Calculated properties

Formula	Space group	Case	Method	Remark	Result	experiment
Fe3CoNi8	Pmmm	Au substituting for Ni (site 2 of 5), 12.5% Au	SCAN	-	N(E) within ~0.4 eV of E$_{F}$ 0.586 states/eV per atom; spin polarisation near the Fermi level -54.84 %; M$_{tot}$ per cell 16.73 μ_B; maximum atom-resolved spin moment 3.225 μ_B	-
triclinic Hf$_{3}$Zr$_{4}$ON$_{6}$	P1, No. 1	far configuration	DFT-PBEsol	-	N(E) within ~0.4 eV of E$_{F}$ 0.317 states/eV per atom	-
trigonal Cd$_{3}$MgZn$_{2}$S$_{4}$Se$_{2}$	P3m1, No. 156	-	DFT-HSE06	-	theoretical bandgap 2.33 eV	-
TiSnS4	C2/m	sheet, 1 layer	r2SCAN+rVV10	-	electron affinity χ 6.37 eV	-
orthorhombic MgCu$_{2}$O$_{3}$ (magnesium copper oxide)	Pmmn, No. 59	(100) surface, 8.1 Å thin film	DFT-PBE	-	electron affinity χ 4.47 eV	-
Hf3ZrN4	Cm	neutral C interstitial, 40-atom cell	DFT-r2SCAN	-	N(E) within ~0.4 eV of E$_{F}$ 0.233 states/eV per atom	-
hexagonal WSeTe	P6$_{3}$mc, No. 186	sheet, 2 monolayers	HSE06@PBE	doubtful	ionization energy 5.47 eV	-
hexagonal Ni$_{2}$As (nickel arsenide)	P$\bar{6}$2m, No. 189	-	DFT-PBE	-	N(E) within ~0.4 eV of E$_{F}$ 0.580 states/eV per atom	-
tetragonal intermetallic Ti$_{2}$PdZn	P4/mmm, No. 123	neutral Pd-on-Zn antisite defect (PdZn), biaxial ε$_{∥}$ = +2% on (001), 32 atoms/cell	DFT-PBEsol	-	N(E) within ~0.4 eV of E$_{F}$ 1.185 states/eV per atom	-
C15 KBi$_{2}$	-	-	DFT-PBE	doubtful: the k-mesh, or the interpolation on it, may be too coarse	N(E) within ~0.4 eV of E$_{F}$ 0.309 states/eV per atom	-
HfZrN2	P-6m2	(11-20) surface, 7.9 Å film	optB88-vdW	-	N(E) within ~0.2 eV of E$_{F}$ 0.529 states/eV per atom	-
CoNiSi$_{4}$ (cobalt nickel silicide)	-	(100) film, parent-cubic {110} orientation, thickness of about 8 Å, with replacement of the outermost cobalt by ruthenium	DFT-PBEsol	-	WF 5.00 eV	-
tetragonal La$_{4}$AgHgCu$_{2}$Sb$_{8}$	I$\bar{4}$2m, No. 121	-	PET-MAD-S 1.6 (machine-learned potential)	-	VRH shear modulus G 24.80 GPa; isotropic Young's modulus in the Voigt–Reuss–Hill (VRH) scheme 65.50 GPa; largest normal-mode wavenumber at the simulation cell's Brillouin-zone center 163.3 cm^-1; E$_{mix}$ (ref. La$_{2}$AgCuSb$_{4}$ and La$_{2}$HgCuSb$_{4}$, both P$\bar{4}$m2) -4.512 meV atom⁻¹	-
orthorhombic TaWMoSi$_{6}$ (tantalum tungsten molybdenum silicide)	Fmm2, No. 42	-	DFT-PBEsol	-	V/N 13.7 Å^3/atom	-
trigonal Ga$_{3}$NAs$_{2}$(11$\bar{2}$0) surface	P3m1, No. 156	3.7 Å thin film	DFT (LDA)	-	ionization energy 5.74 eV	-
BaSrF4	R-3m	(11-20) surface, 6.4 Å film	HSE06@PBE	-	electron affinity χ 0.80 eV	-
3C-SiC(110) surface	-	6.2-Å-thick slab passivated with hydrogen	HSE06@PBE	-	theoretical E$_{g}$ (direct) 3.459 eV	bulk SiC (cubic, F-43m): smallest direct gap 6.0 eV (300 K)
δ-ZnCl$_{2}$(100) surface	-	12.8 Å thin film	DFT-PBEsol	-	ionization energy 7.12 eV	-
Pt$_{2}$S$_{2}$TeSe	-	sheet	optB88-vdW	doubtful	electron affinity χ 5.33 eV	-
TaNbO5	Pm	neutral Li interstitial, 28-atom cell, from the pure elements	MACE-MPA-0 (machine-learned potential)	doubtful	formation energy E$_{f}$ -1.99 eV	-
FeIrAl2	Fm-3m	Zn substituting for Al, 25% Zn	SCAN	-	N(E) within ~0.4 eV of E$_{F}$ 0.406 states/eV per atom; spin polarisation near the Fermi level -23.69 %; M$_{tot}$ per cell 2.559 μ_B; maximum atom-resolved spin moment 1.516 μ_B	-
BaH2	Pnma	(001) surface, 11.6 Å film	DFT-PBE	doubtful: it includes the strain energy of another functional's geometry	specific surface energy 0.44 J m-2	-
hexagonal NbWSe$_{2}$Te$_{2}$	P$\bar{6}$m2, No. 187	neutral Nb-on-W antisite defect (NbW), 24-atom supercell, referenced to the pure elements	rVV10	-	formation energy E$_{f}$ -1.40 eV	-
trigonal intermetallic AuCuSn$_{2}$(10$\bar{1}$0) surface	P$\bar{3}$m1, No. 164	3.7 Å thin film	DFT-PBEsol	-	mean nearest-neighbour distance 2.612 angstrom; film thickness t from the outermost nuclear positions 1.886 angstrom; minimum atomic pair distance r$_{min}$ 2.610 angstrom	-